Formula  Space group  Method  Result
L12 ScIr3  Pm-3m  r²SCAN  ΔH_f -0.66 eV atom⁻¹
LiFeP  P4/nmm  GGA-PBEsol  ΔH_f -0.71 eV atom⁻¹
ErFe2Al  Pmma  r²SCAN  calculated density 7.53 g/cc; energy relative to competing phases -2 meV/atom; DOS at the Fermi level 0.48 per eV per atom
BaPd2In3  P6/mmm  r²SCAN  K_0 70 GPa